Calculated properties

| formula | space group | case | observed | functional | calculated energy gap [eV] |
|---|---|---|---|---|---|
| Al₂Mo | I4/mmm | in the unit cell of CoAl₂ | unstrained Al2Mo (phase not stated): band gap 0 eV (metallic, no gap) | HSE06 | 0.00 |
| Cd2Hg2Te3S | P1 | - | - | HSE06 | 0.71 |
| Nb₃Ni₄Ru₅ | Pmmm | biaxially strained by -3% in the (100) plane | - | r2SCAN | 0.00 |
| Al₄Co₄MoNbTi₂ | Cm | - | - | vdW-DF-C09 | 0.00 |
| S₂Se₄TiZr₂ | P3m1 | under biaxial strain of +2% in the (0001) plane, other dimensions fixed | - | HSEsol | 0.76 |
| ordered Si₀.₅Ge₀.₅ | I4̄ | - | Si0.5Ge0.5 (alloy, amorphous): optical gap 1.45 eV (film, hydrogenated a-Si,Ge:H, about 50 at.% Ge, glow discharge, Tauc plot) | PBE0 | 1.69 |
| Cd2RhAl3 | R-3m | at 10 GPa | - | r²SCAN+SOC | 0.00 |
| Al₂Ga₃N₃P₂ | Cm | - | - | TASK | 1.03 |